First-principles data

[PBE0] Hg₅S₄Se [I4̄m2]: calculated bandgap energy = 0.5 eV
[GW (G₀W₀@PBE)] alpha-Li₃N, biaxially strained by +2% in the (0001) plane: calculated bandgap energy = 1.7 eV [expt.: unstrained Li3N (P6/mmm): band gap 2.2 eV (300 K)]
[rVV10] CuGeSe₂ [P4mm]: calculated bandgap energy = 0.0 eV
[PBE+D3(BJ)] AlTaF₅ [Immm], biaxially strained by +4.5% in the (001) plane: calculated bandgap energy = 0.0 eV
[DFT (LDA)] Pb3HfSnO7 [I4mm]: calculated bandgap energy = 2.0 eV
[hybrid DFT (HSE06)] Lu₂LaSbO₆ [R32]: calculated bandgap energy = 1.8 eV
[vdW-DF-C09] WTiO₅ [Amm2], biaxially strained by +2.4% in the (001) plane: calculated bandgap energy = 0.0 eV
[PBE0@PBE] rock-salt PbTe [Fm-3m], +0.5% biaxial strain in the (001) plane: calculated bandgap energy = 1.6 eV [expt.: unstrained PbTe (Fm-3m): band gap 0.3 eV (approximate)]
[DFT-PBE] In2Ga2P3Sb [Cmm2]: calculated bandgap energy = 0.0 eV
[HSE06@PBE] W2Se3S [Cm]: calculated bandgap energy = 1.4 eV
[hybrid DFT (HSE06)] Re₂CaBaH₁₈ [P3̄m1], +3.6% [0001] uniaxial strain: calculated bandgap energy = 4.7 eV
[hybrid DFT (HSE06)] cubic HfO₂ [Fm3̄m]: calculated bandgap energy = 5.5 eV [expt.: HfO2 (phase not stated): band gap 6.0 eV]